First-principles data

According to rev-vdW-DF2, N$_{2}$H$_{4}$* → 2 NH$_{2}$* on O-precovered Ru(0001) (11.8 O/nm²) (lateral cell area: 1.02 nm²) (remark: this method missed its lab check on clean surfaces' barriers; the layer rearranges into a higher form than its reference, and a lower one may exist; any barrier to entering the layer is left out) has a transition-state energy relative to the gas-phase reactant of -0.47 eV.